Calculated properties

amorphous indium gallium zinc oxide with an atomic ratio of In:Ga:Zn = 1:1:4, Ga atom (neighbours O at 1.85, 1.86 and 1.88 Å; nearest metal Zn at 2.87 Å; 1.78 Å from the defect) with the most spin in its sphere at an O vacancy (charge +1; the missing O was bonded to 1 In, 1 Ga and 2 Zn; nearest metals Ga at 1.8 Å, Zn at 2.0 Å, In at 2.5 Å, Zn at 2.6 Å and Ga at 3.2 Å) | HSE06 on r2SCAN geometries (remark: not checked against measurements; a learned potential made the glass; this method's Ga and In couplings were 30 to 70% too small in two measured radicals; the isotropic part lacks core polarization; this form is never the stable one in HSE06) | ⁶⁹Ga isotropic HFC constant 1538 MHz | principal hyperfine parameter Aii(⁶⁹Ga), smallest by absolute value 1470 MHz | principal ⁶⁹Ga hyperfine coupling constant of intermediate magnitude 1472 MHz | ⁶⁹Ga hyperfine coupling Azz (largest-magnitude principal value) 1671 MHz
HfZrO4 in Pc, cobalt-for-hafnium substitution (Co_Hf), total magnetization (μB): 3 for q = -2, 2 for q = -3 | DFT (r2SCAN) (remark: the host also self-traps holes; such energies were too low in their lab check) | photon energy of vertical emission on hole capture at charge -3, if radiative 2.98 eV
aqueous-phase ligand substitution step [Ru(NH2OH)(H2O)5]²⁺ + NH2OH ⇄ [Ru(NH2OH)2(H2O)4]²⁺ + H2O, ligand, in any protonation state: hydroxylamine | ωB97M-V/C-PCM//B3LYP-D4 with no outer waters (remark: the same calculation in ωB97M-V/SMD missed its lab check) | lg K for complex formation at 25 °C 7.6
amorphous indium gallium zinc oxide with an atomic ratio of In:Ga:Zn = 4:1:1, O atom (bonded to 3 In and 1 Zn; 2.57 Å from the defect) at an O vacancy holding one H (charge -1; as H on metal; the missing O was bonded to 4 In; nearest metals Ga at 1.7 Å, In at 1.7 Å, In at 1.8 Å, In at 3.2 Å and Zn at 3.6 Å) | DFT (r2SCAN) (remark: not checked against measurements; a learned potential made the glass; it may ionize in a larger cell; metals trap two of the electrons, and in HSE06 such forms are almost never as stable as charge +1; without the cell's charged background, about 0.2 eV higher per unit of positive charge; with the core hole its sign may differ) | O 1s binding energy shift in the initial-state approximation, relative to the O mean in the pristine film 0.03 eV | defect-induced initial-state shift in the O 1s binding energy of the same atom -0.10 eV
fcc Al(111) with 8.1 H atoms per nm², deposited at random and annealed, mean of 2 samples, 111 Å² surface cell | DFT (r2SCAN) | mean Al-H bond length between added atoms and substrate 1.77 Å
gaseous IrCl(PF3), name: chloro(trifluorophosphine)iridium | ωB97M-V//ωB97X-D3(BJ) | spin multiplicity of the ground state 3
gas-phase reaction RuO2 → RuO + O | a collision-limit estimate on ωB97M(2)//PBE0-D3(BJ) (remark: not checked against measurements; far from the other functionals; spin-orbit coupling is treated only roughly) | log₁₀ of the upper-bound high-pressure-limit rate coefficient in s⁻¹ at 200 °C -45.8 | log₁₀ of the upper-bound high-pressure-limit rate coefficient in s⁻¹ at 300 °C -34.8 | log₁₀ of the upper-bound high-pressure-limit rate coefficient in s⁻¹ at 400 °C -27.1
missing O atom near the SiO2-on-Si3N4 interface, layer: amorphous SiO2, distance from interface 1: 5.1 Å, bonded atoms: 2 Si | HISS (remark: one site in one model; a metastable level in HSE06; includes a wider rearrangement of the stack; not converged with the cell's size; the same calculation in HSE06 missed its lab check) | (+2/+1) charge transition level above the VBM of amorphous Si3N4 1.36 eV
gaseous GaBr3(PH3) | PBE0-D3(BJ) | Ga-Br bond length (central atom to ligand) 2.295 Å | Ga-P bond length (central atom to ligand) 2.476 Å | IAO atomic charge at the Ga center 0.47 e | central-atom Ga charge from Bader charge analysis 1.39 e
amorphous InGaZnO4, In atom (bonded to 5 O and 1 H; to 6 O without the defect; 1.91 Å from the defect) at an O vacancy holding one H (charge -1; as H on metal; the missing O was bonded to 1 In, 1 Ga and 1 Zn; nearest metals Zn at 2.0 Å, In at 2.1 Å, Ga at 2.2 Å, Ga at 2.6 Å and Ga at 2.9 Å) | LAK on r2SCAN geometries (remark: such values missed their lab check, which had only other elements; a learned potential made the glass; it may ionize in a larger cell; metals trap two of the electrons, and in HSE06 such forms are almost never as stable as charge +1) | ¹¹⁵In quadrupole coupling C_Q (eQV_zz/h) 271 MHz
baddeleyite-type HfO2, nitrogen–nitrogen defect pair (N_i–N_i), charge +2, at a 3-fold site of O, C1 symmetry, local vibrational mode: the highest of 4, shared by the defect's N and N | DFT (r2SCAN) (remark: its lab check passed, but had no case like this) | ¹⁴N → ¹⁵N isotope shift of the harmonic frequency with both defect N atoms substituted -56.3 cm-1
the gas-phase ion-pair formation e⁻ + AcOH → HOCO⁺ + CH3⁻ + e⁻, parent molecule: acetic acid | r2SCAN-D4//ωB97X-D3(BJ) (remark: not checked against measurements) | reaction threshold energy from thermochemistry at 0 K 12.02 eV
polar Pca2₁ phase of Hf0.5Zr0.5O2 with 3.12 cat.% Sr and compensating vacancies on 1.56% of O sites, one Zr16Hf15SrO63 quasi-random supercell as a single-domain (111) film, equibiaxial strain of +2%, Voigt axes set with 1 on the long axis and 3 on the polarization vector counted from the fluorite structure | r2SCAN+rVV10 (remark: not checked against measurements) | elastic stiffness C11 301 GPa | elastic stiffness C22 363 GPa | elastic stiffness C33 364 GPa | elastic stiffness C23 112 GPa | elastic stiffness C13 85 GPa | elastic stiffness C12 111 GPa
a 4-atom W cluster on Ru(0001), lowest heaped or upright form | r2SCAN+rVV10 | min. d(W–W), intracluster 2.44 Å | nearest-neighbor distance to a surface Ru atom 2.45 Å | qB(cluster) 1.38 e | net spin magnetisation of the cluster by Hirshfeld partitioning 0.0 μ_B | adhesion energy relative to the free cluster frozen in its supported geometry (positive = bound) 15.64 eV
gaseous ZnMeF, name: fluoro(methyl)zinc | binary-encounter-Bethe (BEB) theory on Hartree-Fock orbitals with an ωB97M-V threshold (remark: not checked against measurements) | ⟨σ_ion v⟩ for Maxwellian electrons at kT_e = 2 eV 6.2e-17 m³/s | ⟨σ_ion v⟩ for Maxwellian electrons at kT_e = 3 eV 6.6e-16 m³/s | ⟨σ_ion v⟩ for Maxwellian electrons at kT_e = 5 eV 5.4e-15 m³/s | ⟨σ_ion v⟩ for Maxwellian electrons at kT_e = 10 eV 3.4e-14 m³/s
amorphous SiO2, one CH4 molecule, at one cell's lowest site, centred 3.24 Å from the nearest atom of the undisturbed glass, closest contact H to O 2.65 Å | rev-vdW-DF2 on r2SCAN+rVV10 geometries (remark: not checked against measurements; a learned potential made the glass) | E_sol (vs. free gas, < 0 if bound) -0.29 eV